[r²SCAN] gallium(III) arsenide, Hᵢ–Be_Ga complex, ground-state structure at each charge state q: algebraically smallest eigenvalue of Pij, the elastic dipole tensor, in the 0 charge state (positive if the crystal expands) = -1.7 eV, intermediate principal elastic dipole component, charge 0 (sign convention: positive = expansive) = -1.7 eV, highest principal component of the elastic dipole tensor, P_max (charge state 0, positive for expansion of the host) = 1.9 eV
[r²SCAN] β-gallium(III) oxide, Sn_Ga–N_O complex, ground-state structure at each charge state q (remark: the supercell may bias an open shell's anisotropy; not checked against measurements): lowest principal elastic dipole moment at charge +1 and EF = Ev (positive sign: defect expands the lattice) = 6.5 eV, intermediate principal component of the defect elastic dipole in charge state +1, Fermi energy at the valence-band maximum, positive for a defect that expands the host = 9.3 eV, largest elastic dipole eigenvalue at charge +1, Fermi energy at the valence-band maximum (positive if the lattice expands) = 12.0 eV
[r²SCAN] gallium(III) nitride, Liᵢ–Ca_Ga complex, ground-state structure at each charge state q (remark: not checked against measurements): algebraically smallest eigenvalue of Pij, the elastic dipole tensor, in the 0 charge state (positive if the crystal expands) = 16.4 eV, intermediate principal elastic dipole component, charge 0 (sign convention: positive = expansive) = 20.5 eV, highest principal component of the elastic dipole tensor, P_max (charge state 0, positive for expansion of the host) = 21.5 eV
[r²SCAN] silicon, Sb_Si–Pt_Si complex, ground-state structure at each charge state q: lowest principal elastic dipole moment at charge +1 and EF = Ev (positive sign: defect expands the lattice) = 0.7 eV, intermediate principal component of the defect elastic dipole in charge state +1, Fermi energy at the valence-band maximum, positive for a defect that expands the host = 0.7 eV, largest elastic dipole eigenvalue at charge +1, Fermi energy at the valence-band maximum (positive if the lattice expands) = 17.5 eV
[HSEsol] α-Al2O3 (space group R-3c), F on O's site next to Zn on Al's site, in its lowest form at each charge (remark: not checked against measurements): algebraically smallest eigenvalue of Pij, the elastic dipole tensor, in the 0 charge state (positive if the crystal expands) = 6.9 eV, intermediate principal elastic dipole component, charge 0 (sign convention: positive = expansive) = 9.7 eV, highest principal component of the elastic dipole tensor, P_max (charge state 0, positive for expansion of the host) = 11.4 eV
[r²SCAN] monoclinic HfO2 (space group P21/c), Ba on Hf's site next to S on O's site, in its lowest form at each charge (remark: not checked against measurements): lowest principal elastic dipole moment at charge +2 and EF = Ev (positive sign: defect expands the lattice) = 18.9 eV, intermediate principal component of the defect elastic dipole in charge state +2, Fermi energy at the valence-band maximum, positive for a defect that expands the host = 28.9 eV, largest elastic dipole eigenvalue at charge +2, Fermi energy at the valence-band maximum (positive if the lattice expands) = 38.5 eV
[r²SCAN] hafnon (hafnium orthosilicate), Fe_Hf, ground-state structure at each charge state q (remark: the supercell may bias an open shell's anisotropy; not checked against measurements): lowest principal elastic dipole moment at charge -2 and EF = Ev (positive sign: defect expands the lattice) = 5.0 eV, intermediate principal component of the defect elastic dipole in charge state -2, Fermi energy at the valence-band maximum, positive for a defect that expands the host = 5.0 eV, largest elastic dipole eigenvalue at charge -2, Fermi energy at the valence-band maximum (positive if the lattice expands) = 9.4 eV
[r²SCAN] zinc(II) oxide, Sn_Zn–Cu_Zn complex, ground-state structure at each charge state q (remark: not checked against measurements): lowest principal elastic dipole moment at charge +2 and EF = Ev (positive sign: defect expands the lattice) = 9.9 eV, intermediate principal component of the defect elastic dipole in charge state +2, Fermi energy at the valence-band maximum, positive for a defect that expands the host = 12.3 eV, largest elastic dipole eigenvalue at charge +2, Fermi energy at the valence-band maximum (positive if the lattice expands) = 13.4 eV
[HSE06] 4H-silicon carbide, P_Si–As_Si complex, ground-state structure at each charge state q (remark: the pair may not be bound; not checked against measurements): lowest principal elastic dipole moment at charge +2 and EF = Ev (positive sign: defect expands the lattice) = -6.3 eV, intermediate principal component of the defect elastic dipole in charge state +2, Fermi energy at the valence-band maximum, positive for a defect that expands the host = 1.8 eV, largest elastic dipole eigenvalue at charge +2, Fermi energy at the valence-band maximum (positive if the lattice expands) = 2.1 eV
[HSEsol] rhombohedral LAO, V_La–Si_Al complex, ground-state structure at each charge state q (remark: rough, as the host's stress is far from linear; not checked against measurements): lowest principal elastic dipole moment at charge -2 and EF = Ev (positive sign: defect expands the lattice) = -11.0 eV, intermediate principal component of the defect elastic dipole in charge state -2, Fermi energy at the valence-band maximum, positive for a defect that expands the host = -11.0 eV, largest elastic dipole eigenvalue at charge -2, Fermi energy at the valence-band maximum (positive if the lattice expands) = -3.1 eV
[HSEsol] rutile stannic oxide, Sb_Sn–Al_Sn complex, ground-state structure at each charge state q (remark: the supercell may bias an open shell's anisotropy; not checked against measurements): lowest principal elastic dipole moment at charge +1 and EF = Ev (positive sign: defect expands the lattice) = -20.1 eV, intermediate principal component of the defect elastic dipole in charge state +1, Fermi energy at the valence-band maximum, positive for a defect that expands the host = -16.5 eV, largest elastic dipole eigenvalue at charge +1, Fermi energy at the valence-band maximum (positive if the lattice expands) = -4.8 eV
[HSE06] wurtzite AlN (space group P63mc), Ge on Al's site next to Mg on Al's site, in its lowest form at each charge (remark: not checked against measurements): lowest principal elastic dipole moment at charge +1 and EF = Ev (positive sign: defect expands the lattice) = 5.8 eV, intermediate principal component of the defect elastic dipole in charge state +1, Fermi energy at the valence-band maximum, positive for a defect that expands the host = 6.1 eV, largest elastic dipole eigenvalue at charge +1, Fermi energy at the valence-band maximum (positive if the lattice expands) = 10.6 eV
[r²SCAN] cubic Sc2O3 (space group Ia-3), N on O's site next to interstitial H, in its lowest form at each charge (remark: the pair may not be bound; not checked against measurements): lowest principal elastic dipole moment at charge -2 and EF = Ev (positive sign: defect expands the lattice) = 6.0 eV, intermediate principal component of the defect elastic dipole in charge state -2, Fermi energy at the valence-band maximum, positive for a defect that expands the host = 9.0 eV, largest elastic dipole eigenvalue at charge -2, Fermi energy at the valence-band maximum (positive if the lattice expands) = 10.2 eV
[HSE06] cubic boron arsenide, V_B–Si_As complex, ground-state structure at each charge state q (remark: not checked against measurements): lowest principal elastic dipole moment at charge -2 and EF = Ev (positive sign: defect expands the lattice) = -17.1 eV, intermediate principal component of the defect elastic dipole in charge state -2, Fermi energy at the valence-band maximum, positive for a defect that expands the host = 2.4 eV, largest elastic dipole eigenvalue at charge -2, Fermi energy at the valence-band maximum (positive if the lattice expands) = 2.4 eV
[r²SCAN] CuAu-I ordered In₀.₅Ga₀.₅As (space group P4̄m2), V_In–Te_As complex, ordered alloy, lowest-energy configuration for each charge state (remark: not checked against measurements): lowest principal elastic dipole moment at charge -1 and EF = Ev (positive sign: defect expands the lattice) = -11.7 eV, intermediate principal component of the defect elastic dipole in charge state -1, Fermi energy at the valence-band maximum, positive for a defect that expands the host = -5.3 eV, largest elastic dipole eigenvalue at charge -1, Fermi energy at the valence-band maximum (positive if the lattice expands) = -1.4 eV
[DD-r2SCAN] boron nitride (space group F4̄3m), Mg_B, ground-state structure at each charge state q (remark: not checked against measurements): lowest principal elastic dipole moment at charge +1 and EF = Ev (positive sign: defect expands the lattice) = 23.4 eV, intermediate principal component of the defect elastic dipole in charge state +1, Fermi energy at the valence-band maximum, positive for a defect that expands the host = 24.5 eV, largest elastic dipole eigenvalue at charge +1, Fermi energy at the valence-band maximum (positive if the lattice expands) = 28.5 eV
[HSE06] zinc telluride, Oᵢ, lowest-energy state along the hop path (remark: not checked against measurements): algebraically smallest eigenvalue of Pij, the elastic dipole tensor, in the 0 charge state (positive if the crystal expands) = 2.1 eV, intermediate principal elastic dipole component, charge 0 (sign convention: positive = expansive) = 2.3 eV, highest principal component of the elastic dipole tensor, P_max (charge state 0, positive for expansion of the host) = 8.4 eV
[r²SCAN] aluminum arsenide, V_As–Be_Al complex, ground-state structure at each charge state q (remark: not checked against measurements): lowest principal elastic dipole moment at charge -1 and EF = Ev (positive sign: defect expands the lattice) = -20.0 eV, intermediate principal component of the defect elastic dipole in charge state -1, Fermi energy at the valence-band maximum, positive for a defect that expands the host = -9.7 eV, largest elastic dipole eigenvalue at charge -1, Fermi energy at the valence-band maximum (positive if the lattice expands) = -5.6 eV
[HSE06] zinc-blende ZnS (space group F4̄3m), V_Zn–Mg_Zn complex, lowest-energy state along the hop path (remark: a rival form or path lies close; not checked against measurements): lowest principal elastic dipole moment at charge -2 and EF = Ev (positive sign: defect expands the lattice) = -1.5 eV, intermediate principal component of the defect elastic dipole in charge state -2, Fermi energy at the valence-band maximum, positive for a defect that expands the host = -0.9 eV, largest elastic dipole eigenvalue at charge -2, Fermi energy at the valence-band maximum (positive if the lattice expands) = -0.7 eV
[HSEsol] α-quartz SiO2 (space group P3221), Al on Si's site next to interstitial Li, in its lowest form at each charge (remark: not checked against measurements): algebraically smallest eigenvalue of Pij, the elastic dipole tensor, in the 0 charge state (positive if the crystal expands) = 1.4 eV, intermediate principal elastic dipole component, charge 0 (sign convention: positive = expansive) = 2.1 eV, highest principal component of the elastic dipole tensor, P_max (charge state 0, positive for expansion of the host) = 5.4 eV
[r²SCAN] bixbyite indium(III) oxide, Si_In–Si_In complex, ground-state structure at each charge state q (remark: not checked against measurements): lowest principal elastic dipole moment at charge +2 and EF = Ev (positive sign: defect expands the lattice) = -25.9 eV, intermediate principal component of the defect elastic dipole in charge state +2, Fermi energy at the valence-band maximum, positive for a defect that expands the host = -19.7 eV, largest elastic dipole eigenvalue at charge +2, Fermi energy at the valence-band maximum (positive if the lattice expands) = -11.1 eV
[DD-r2SCAN] zinc-blende Si₀.₅Ge₀.₅ (space group F4̄3m), W_Si, ordered alloy, lowest-energy configuration for each charge state (remark: the same atoms are lower as another defect; the spin is unsure; not checked against measurements): lowest principal elastic dipole moment at charge -1 and EF = Ev (positive sign: defect expands the lattice) = 2.8 eV, intermediate principal component of the defect elastic dipole in charge state -1, Fermi energy at the valence-band maximum, positive for a defect that expands the host = 2.8 eV, largest elastic dipole eigenvalue at charge -1, Fermi energy at the valence-band maximum (positive if the lattice expands) = 5.1 eV
[HSE06] monoclinic zirconium dioxide, Si_Zr–Al_Zr complex, ground-state structure at each charge state q (remark: not checked against measurements): lowest principal elastic dipole moment at charge -1 and EF = Ev (positive sign: defect expands the lattice) = -19.6 eV, intermediate principal component of the defect elastic dipole in charge state -1, Fermi energy at the valence-band maximum, positive for a defect that expands the host = -7.2 eV, largest elastic dipole eigenvalue at charge -1, Fermi energy at the valence-band maximum (positive if the lattice expands) = 2.6 eV
[DD-r2SCAN] ordered Hf₀.₅Zr₀.₅O₂ (space group Pc), W_Hf–Si_Hf complex, ordered alloy, lowest-energy configuration for each charge state (remark: the supercell may bias an open shell's anisotropy; not checked against measurements): algebraically smallest eigenvalue of Pij, the elastic dipole tensor, in the 0 charge state (positive if the crystal expands) = -10.1 eV, intermediate principal elastic dipole component, charge 0 (sign convention: positive = expansive) = 0.0 eV, highest principal component of the elastic dipole tensor, P_max (charge state 0, positive for expansion of the host) = 8.2 eV
[r²SCAN] A-lanthana, Hf_La–Ge_La complex, ground-state structure at each charge state q (remark: not checked against measurements): lowest principal elastic dipole moment at charge +2 and EF = Ev (positive sign: defect expands the lattice) = -20.8 eV, intermediate principal component of the defect elastic dipole in charge state +2, Fermi energy at the valence-band maximum, positive for a defect that expands the host = -17.1 eV, largest elastic dipole eigenvalue at charge +2, Fermi energy at the valence-band maximum (positive if the lattice expands) = 4.5 eV
[DD-r2SCAN] MgO (space group Fm-3m), Li on Mg's site next to Ti on Mg's site, in its lowest form at each charge (remark: the supercell may bias an open shell's anisotropy; not checked against measurements): algebraically smallest eigenvalue of Pij, the elastic dipole tensor, in the 0 charge state (positive if the crystal expands) = -0.4 eV, intermediate principal elastic dipole component, charge 0 (sign convention: positive = expansive) = 1.5 eV, highest principal component of the elastic dipole tensor, P_max (charge state 0, positive for expansion of the host) = 2.1 eV
[r²SCAN] cubic Y2O3 (space group Ia-3), interstitial As, in the lowest form on its migration path (remark: not checked against measurements): lowest principal elastic dipole moment at charge +3 and EF = Ev (positive sign: defect expands the lattice) = 8.4 eV, intermediate principal component of the defect elastic dipole in charge state +3, Fermi energy at the valence-band maximum, positive for a defect that expands the host = 8.4 eV, largest elastic dipole eigenvalue at charge +3, Fermi energy at the valence-band maximum (positive if the lattice expands) = 17.4 eV
[r²SCAN] rutile GeO2 (space group P42/mnm), Hf on Ge's site next to a vacancy of Ge, in the lowest form on its migration path (remark: a rival form or path lies close; not checked against measurements): lowest principal elastic dipole moment at charge -4 and EF = Ev (positive sign: defect expands the lattice) = 20.9 eV, intermediate principal component of the defect elastic dipole in charge state -4, Fermi energy at the valence-band maximum, positive for a defect that expands the host = 31.8 eV, largest elastic dipole eigenvalue at charge -4, Fermi energy at the valence-band maximum (positive if the lattice expands) = 35.2 eV
[HSE06] cubic diamond (carbon), Ge_C–Be_C complex, ground-state structure at each charge state q (remark: the pair may not be bound): lowest principal elastic dipole moment at charge -2 and EF = Ev (positive sign: defect expands the lattice) = 39.4 eV, intermediate principal component of the defect elastic dipole in charge state -2, Fermi energy at the valence-band maximum, positive for a defect that expands the host = 43.0 eV, largest elastic dipole eigenvalue at charge -2, Fermi energy at the valence-band maximum (positive if the lattice expands) = 43.0 eV
[r²SCAN] zinc-blende InP (space group F-43m), Be on In's site next to S on P's site, in its lowest form at each charge: algebraically smallest eigenvalue of Pij, the elastic dipole tensor, in the 0 charge state (positive if the crystal expands) = -10.4 eV, intermediate principal elastic dipole component, charge 0 (sign convention: positive = expansive) = -10.4 eV, highest principal component of the elastic dipole tensor, P_max (charge state 0, positive for expansion of the host) = -9.5 eV
[r²SCAN] bcc tantalum metal, V_Ta–Zn_Ta complex, lowest-energy state along the hop path (remark: a rival form or path lies close; the same calculation in PBEsol missed its lab check): P_min, lowest principal value of the elastic dipole tensor Pij (P > 0 for expansion) = -15.6 eV, intermediate principal elastic dipole component (sign convention: positive = expansive) = -15.6 eV, P1 (elastic dipole principal values ordered P1 ≥ P2 ≥ P3, positive for dilatation of the crystal) = -14.5 eV
[r²SCAN] Si2N2O (space group Cmc21), Al on Si's site next to interstitial H, in its lowest form at each charge (remark: not checked against measurements): algebraically smallest eigenvalue of Pij, the elastic dipole tensor, in the 0 charge state (positive if the crystal expands) = 1.1 eV, intermediate principal elastic dipole component, charge 0 (sign convention: positive = expansive) = 4.2 eV, highest principal component of the elastic dipole tensor, P_max (charge state 0, positive for expansion of the host) = 5.9 eV